compound & system & theory & remark & result \\
\hline
a Si dangling bond (backed by three O) near the interface of SiO2 on Si(111) (model 2) & 1.2 Å into the amorphous SiO2 from interface 1, total charge 0, reaction: Si• + H2 → Si-H + H & HISS & one path at one site in one model; the same calculation in HSE06 missed its lab check & E$_a$ (forward) 0.44 eV; E$_a$,rev 0.24 eV; reaction energy, ΔE 0.21 eV \\
a Ge dangling bond (backed by three Si) near the interface of SiO2 on relaxed Si0.75Ge0.25(001) & 0.5 Å into the Si0.75Ge0.25 from interface 2, total charge 0, reaction: Ge• + H2O → Ge-OH + H & r²SCAN+rVV10 & one path at one site in one model; the released atom ends up bonded, not free; the reactants have a lower arrangement; not checked against measurements & E$_a$ (forward) 0.94 eV; reaction energy, ΔE 0.28 eV \\
carbon dangling bond with three silicon back bonds near the interface between SiO$_2$ and the polar surfaces of 4H-SiC & 0.8 Å into the 4H-SiC from interface 2, the C face, (000-1), of 4H-SiC against SiO2, total charge 0, reaction: C-H + HCl → C-Cl + H2 & r²SCAN & one path at one site in one model; an end point may not be fully relaxed; the reactants have a lower arrangement; not checked against measurements & E$_a$ (forward) 5.87 eV \\
regular silicon–oxygen bond near the interface of SiO$_2$ on the polar faces of Al$_{0.25}$Ga$_{0.75}$N & 1.6 Å into the amorphous SiO2 from interface 1, the metal face, (0001), of Al0.25Ga0.75N against SiO2, total charge 0, reaction: Si-O + HF → Si-F + H-O & HSE06 & one path at one site in one model; may include a change elsewhere in the stack; not checked against measurements & E$_a$ (forward) 1.59 eV; E$_a$,rev 2.81 eV; reaction energy, ΔE -1.22 eV \\
a Ge dangling bond (backed by three Ge) near the interface of GeO2 on Ge(001) & 1.5 Å into the Ge from interface 2, total charge 0, reaction: Ge• + HF → Ge-F + H & r²SCAN & one path at one site in one model; the released atom ends up bonded, not free; not checked against measurements & E$_a$ (forward) 1.56 eV; E$_a$,rev 0.48 eV; reaction energy, ΔE 1.09 eV \\
threefold-coordinated Si atom with one dangling bond and three Si neighbours, near the interface between HfO$_2$ and Si(001) & 0.6 Å into the Si from interface 1, the upper (001) face of Si against HfO2, total charge -1, reaction: Si-H → H in one of that atom's back bonds & HISS & one path at one site in one model; a carrier stays in the bands, so the reacting atoms have another charge; the same calculation in HSE06 missed its lab check & E$_a$ (forward) 1.65 eV; E$_a$,rev 0.15 eV; reaction energy, ΔE 1.50 eV \\
an O vacancy near the interface of Al2O3 on As-terminated GaAs(001) & 2.2 Å into the amorphous Al2O3 from interface 1, the upper As-terminated (001) face of GaAs against Al2O3, total charge +1, reaction: H in the O vacancy → the vacancy + H on a nearby anion & HSE06 & one path at one site in one model; an end point may not be fully relaxed; more than one step, with one saddle converged; not checked against measurements & E$_a$ (forward) 1.94 eV; E$_a$,rev 0.43 eV \\
V_O defect in the vicinity of the interface between Al$_2$O$_3$ and the Ga-terminated (001) surface of GaSb & 0.2 Å into the amorphous Al2O3 from interface 1, the upper cation-terminated (001) face of GaSb against Al2O3, total charge +1, reaction: H in the O vacancy → the vacancy + H on a nearby anion & HSE06 & one path at one site in one model; not checked against measurements & E$_a$ (forward) 1.84 eV \\
•C≡Si3 defect near the Al$_2$O$_3$/4H-SiC(0001) interface & 0.9 Å into the 4H-SiC from interface 2, the C face, (000-1), of 4H-SiC against Al2O3, total charge 0, reaction: C-H → bare C + H on a nearby anion & HISS & one path at one site in one model; a higher saddle may be missing; the same calculation in HSE06 missed its lab check & E$_a$ (forward) 4.15 eV; E$_a$,rev 0.87 eV \\
an O vacancy near the interface of amorphous SiO2 on β-Ga2O3(-201) & 5.1 Å into the amorphous SiO2 from interface 1, total charge 0, reaction: Si-Si + a free H atom → Si• + H-Si, or a bridge of H & LC-ωPBE & one path at one site in one model; not checked against measurements & E$_a$ (forward) 0.06 eV; E$_a$,rev 1.35 eV; reaction energy, ΔE -1.29 eV \\
regular In-O bond in the near-interface region of Al$_2$O$_3$ on the cation-terminated (001) surface of In$_{0.5}$Ga$_{0.5}$As & 0.5 Å into the amorphous Al2O3 from interface 1, the upper cation-terminated (001) face of In0.5Ga0.5As against Al2O3, total charge 0, reaction: among the atoms of In-O + HF, a step that breaks In-O and F-H and forms O-H & r²SCAN+rVV10 & one path at one site in one model; a more direct path may be much lower; not checked against measurements & E$_a$ (forward) 0.04 eV; E$_a$,rev 1.11 eV \\
a regular Si-O bond near the interface of amorphous Y2O3 on amorphous SiO2 & 0.7 Å into the amorphous SiO2 from interface 1, total charge 0, reaction: among the atoms of Si-O + a free H atom, a step that breaks Y-O, Y-O and Si-O and forms Y-O, Y-O, Y-O and O-H & r²SCAN+rVV10 & one path at one site in one model; a more direct path may be much lower; an end point may not be fully relaxed; may include a change elsewhere in the stack; not checked against measurements & E$_a$ (forward) 1.04 eV; E$_a$,rev 1.53 eV \\
a regular O atom near the interface of amorphous Al2O3 on SnO(001) & 2.6 Å into the amorphous Al2O3 from interface 2, total charge +1, reaction: O-H → H on another O, sought towards the channel's middle & HSE06+D3(BJ) & one path at one site in one model; not checked against measurements & E$_a$ (forward) 0.04 eV; E$_a$,rev 1.20 eV; reaction energy, ΔE -1.16 eV \\
a Si dangling bond (backed by two Si and one O) near the interface of HfO2/SiO2 on Si(001) (model 2) & 0.5 Å into the Si from interface 1, the upper (001) face of Si against SiO2, total charge 0, reaction: Si• + H2O → Si-OH + H & r²SCAN+rVV10 & one path at one site in one model; the released atom ends up bonded, not free; not checked against measurements & E$_a$ (forward) 0.38 eV; E$_a$,rev 2.04 eV; reaction energy, ΔE -1.66 eV \\
threefold-coordinated Ge atom with one dangling bond and three Ge neighbours, near the interface between Al$_2$O$_3$ and Ge(001) & 0.7 Å into the Ge from interface 1, the upper (001) face of Ge against Al2O3, total charge 0, reaction: Ge-H + H′2 → Ge-H′ + HH′ & r²SCAN & one path at one site in one model; an end point may not be fully relaxed; more than one step, with one saddle converged; the path dips below its start; HSE06 and r2SCAN have different tops; not checked against measurements & E$_a$ (forward) 0.88 eV \\
Ga3≡N• dangling bond near the SiO$_2$/polar GaN interfaces & 0.9 Å into the GaN from interface 2, the N face, (000-1), of GaN against SiO2, total charge 0, reaction: N-H → bare N + H on a nearby anion & HISS & one path at one site in one model; not checked against measurements & E$_a$ (forward) 1.23 eV \\
an O vacancy near the interface of amorphous HfO2 on amorphous SiO2 & 1.3 Å into the amorphous HfO2 from interface 2, total charge +1, reaction: H in the O vacancy → the vacancy + H on a nearby anion & HSE06 & one path at one site in one model; not checked against measurements & E$_a$ (forward) 2.88 eV; E$_a$,rev 0.25 eV; reaction energy, ΔE 2.63 eV \\
a Ga dangling bond (backed by three As) near the interface of HfO2 on GaAs(110) & 1.0 Å into the GaAs from interface 2, the lower (110) face of GaAs against HfO2, total charge 0, reaction: Ga• + H2O → Ga-OH + H & HSE06 & one path at one site in one model; the dangling bond's spin starts on another atom; the released atom ends up bonded, not free; the reactants have a lower arrangement; not checked against measurements & E$_a$ (forward) 0.51 eV; reaction energy, ΔE -0.41 eV \\
V_O near the a-SiO$_2$/1L-MoS$_2$ interface & 4.5 Å into the amorphous SiO2 from interface 1, total charge 0, reaction: Si-Si + a free H atom → Si• + H-Si, or a bridge of H & HISS & one path at one site in one model; may include a change elsewhere in the stack; the start is hardly a minimum; not checked against measurements & E$_a$ (forward) 0.01 eV; reaction energy, ΔE -0.83 eV \\
SiO$_2$ on pseudomorphic Si$_{0.5}$Ge$_{0.5}$(001) with the in-plane lattice constant of Si & Si dangling bond (backed by two Si and one Ge, a model of the Pb1 centre) near the interface, 1.0 Å into the Si0.5Ge0.5 from interface 1, total charge 0, reaction: Si• + HF → Si-F + H & r²SCAN+rVV10 & one path at one site in one model; a route with other bond changes is lower; the released atom ends up bonded, not free; not checked against measurements & E$_a$ (forward) 1.73 eV; E$_a$,rev 1.54 eV \\